First-principles data

Ta₃V₂B₆ (Cmmm) by r²SCAN -> minimum principal-axis bare plasma energy ħω_p,min 4.37 eV
BaPt₃Au₂ (P6/mmm) by r²SCAN -> minimum principal-axis bare plasma energy ħω_p,min 3.56 eV
MoRhP (Pnma) by r²SCAN -> minimum principal-axis bare plasma energy ħω_p,min 1.91 eV, energy of the lowest-lying plasmon 23.80 eV, width of the photon-energy range with hyperbolic dispersion 0.00 eV